Formula	Symmetry	Theory	Result
GdFe2AsN	Cmcm, No. 63	r²SCAN	N(EF) 0.29 per eV per atom
YCoAl4	Pmma, No. 51	r²SCAN	main component Vzz of the EFG tensor at Y 5.22 ×10²¹ V/m²; Y-site field-gradient asymmetry parameter 0.53; main component Vzz of the EFG tensor at Co -2.14 ×10²¹ V/m²; Co-site field-gradient asymmetry parameter 0.29; magnitude of the Co quadrupole coupling constant 21.7 MHz; max. NQR freq. (Co) 4.61 MHz